Calculated properties

Sr2HgPAs (space group Cmc21) was studied in DFT-PBEsol, where its wavenumber of the lowest-lying optical phonon at the Brillouin zone centre (negative if imaginary) equals 52.35 cm⁻¹.